Task: estimate the DFT-r2SCAN result for Ga-site In in SnGaNi (F-43m) (substitution level 1/8).
Answer: substitutional energy 0.3 eV

Task: estimate the DFT-HSE06 result for Ga-site Al in Ga2Te5 (I4/m) (substitution level 1/16).
Answer: substitutional energy -0.4 eV